First-principles data

Compound	Symmetry	Method	E_f [eV atom⁻¹]
RbK2P	No. 225	DFT-r2SCAN	-0.3